Computed values

formula; space group; case; functional; remark; surface energy [J/m2]
Au₂AgSn₄(101̄1); R3̄m, rhombohedral; 3.9 Å film; DFT-LDA; doubtful: it includes the strain energy of another functional's geometry; 0.64
CaIrO3-type magnesium metagermanate(110); -; 5.4 Å film; HISS+SOC; doubtful: it includes the strain energy of another functional's geometry; 1.27
ZrTa₂WC₄(100); I4̄m2, tetragonal; 4.5 Å film; r2SCAN meta-GGA; -; 1.52
IrCo₂Ni₂Al₅(110); P4mm, tetragonal; 4.1 Å film; r2SCAN meta-GGA; -; 2.05